DFT results

1. LiLuHf3Si4O16 (No. 1): PBE0 magnetization M 0.0 μB per atom